compound, system, method, remark, smallest separation between an Mo atom of the molecule and an H atom of an inhibitor [Å], Bader net charge of the adsorbate [e]
a-SiO₂ (4.1 OH/nm²), "MoO2Cl2 adsorbed on a full inhibitor layer of benzoic acid (bound by PhCOOH + OH* → C7H5O2* + H2O; 3.4 per nm²), 1.45 nm² periodic slab model", r2SCAN+rVV10, one patch of a glass that a learned potential made; the slab has a lower form, 3.02, -0.03